Si(100)-2×1 fully covered by F-Si-Si-F dimers, one impact of a neutral 35 eV Ar atom, θ = 0°, impact point 0.1 Å from the topmost atom, F, trajectory 0.11 Å from F sitting 1.5 Å above the top and 0.60 Å from top-level Si, T = 0 K by r2SCAN (remark: not checked against measurements; a longer run might end differently; one trajectory, not a mean) => total-energy difference, final state (relaxed slab, departed species at rest) minus initial state (undisturbed slab, free projectile) 3.28 eV
α-quartz SiO$_{2}$(0001) with 9.7 geminal silanols/nm² and 2.8 added HF/nm², one impact of a neutral 25 eV Ar atom, incident along the normal, on a line that passes 1.49 Å from H 2.4 Å above the top and 1.65 Å from O 1.6 Å above the top, slab at 0 K by r2SCAN (remark: not checked against measurements; a longer run might end differently; one trajectory, not a mean) => total-energy difference, final state (relaxed slab, departed species at rest) minus initial state (undisturbed slab, free projectile) 1.29 eV